Simulation summary

Calculations on CuAuSe₃ (Pnma) with r²SCAN yield a C11 of 78.8 GPa, a C12 of 30.4 GPa, a C13 of 23.8 GPa, a C22 of 106 GPa, a C23 of 20.9 GPa and a C33 of 42.5 GPa.
Calculations on MgPd₆As₄ (P6̄m2) with r²SCAN yield a heat of formation of -0.40 eV atom⁻¹.